## La4CBiSb in Cmcm
r²SCAN+rVV10 results
band center ε_5p − E_F of occupied Sb states: -2.63 eV

## RaPb2Br6 in P-31m
r²SCAN+rVV10 results
magnitude of e²qQ/h at the Br site: 91.4 MHz
highest Br NQR frequency: 45.9 MHz

## SrNi2RuGa4 in R-3m, 99Ru Mössbauer spectrum
r²SCAN results
Ru Mössbauer isomer shift with respect to ruthenium metal: -0.52 mm/s
Ru quadrupole coupling constant: -0.15 mm/s
electric field gradient V_zz at Ru: -1.92 ×10²¹ V/m²
Ru quadrupolar asymmetry parameter η_Q: 0.00

## L12 Cu3Al in Pm-3m
r²SCAN results
n(Cu 3d) per atom summed over filled states: 9.7
band center ε_3d − E_F of occupied Cu states: -3.53 eV
n(Al 3p) per atom summed over filled states: 2.7
band center ε_3p − E_F of occupied Al states: -4.11 eV

## Sr2Ag4Sn3Bi in P-4m2
r²SCAN results
ε_2^inter(3 eV): 12
ε_2^inter(5 eV): 5.4

## Sb3Te2S8 in C2/m
r²SCAN+rVV10 results
distance between the nearest tellurium and sulfur atoms: 2.33 angstrom
distance between the nearest antimony and sulfur atoms: 2.58 angstrom

## K3PdH5 in P4/mbm
r²SCAN results
mean Bader charge on potassium atoms: 0.80 e
mean Bader charge on palladium atoms: -0.07 e
mean Bader charge on hydrogen atoms: -0.47 e

## Cs2OsS4 in P21/m
r²SCAN+rVV10 results
ΔE to next VB (same spin): 0.00 eV